## B2 W₀.₅Mo₀.₅
DFT-LDA results
D(E) averaged from about 0.4 eV below to about 0.4 eV above E_F: 0.557 states/eV per atom